First-principles data

We ran SevenNet-l3i5 (machine-learned potential) on SiGeAs₂O (P2₁, monoclinic) (remark: doubtful: it relaxed to a cell whose proportions differ from the given one's by over 8%) and found that its shear modulus (VRH average) is 11.11 GPa, its E_Hill is 27.94 GPa, its isotropic Poisson ratio (VRH) is 0.258, its isotropic aggregate VP is 2.849 km/s, its polycrystalline transverse sound velocity is 1.628 km/s and its elastic-constant Debye temperature TD is 194.8 K.
We ran MACE-MPA-0 (machine-learned potential) on In₂GaAs₂Sb (P-3m1, trigonal) and found that its shear modulus (VRH average) is 20.73 GPa, its E_Hill is 55.42 GPa, its elastic tensor component C11 is 81.90 GPa, its elastic tensor component C12 is 39.87 GPa, its elastic tensor component C13 is 46.68 GPa and its elastic tensor component C33 is 79.03 GPa.